Computed values

formula, space group, case, functional, result
Ti5CrRh4, P4/mmm, "(110) surface, 8.4 Å film", DFT (PBEsol), theoretical bandgap energy 0.00 eV
RbK2BiI6, R3, "Pb substituting for Bi, 1 in 4", r2SCAN+rVV10, net magnetic moment of the simulation cell (spin only) 1 μ_B; largest atomic spin magnetic moment 0.122 μ_B
(110)-oriented ordered Hf0.8Ti0.2N surface, I4/m, film thickness 10.0 Å, HSE06 hybrid DFT, DOS within ~0.2 eV of E_F 0.299 states/eV per atom
(110)-oriented intermetallic Ti3MoRh2 surface, P4/mmm, film thickness 6.6 Å, DFT (PBEsol), DOS within ~0.2 eV of E_F 1.022 states/eV per atom